According to DFT-r2SCAN, Mg9S8Cl14 [P-1, No. 2] has a B_0 of 19 GPa.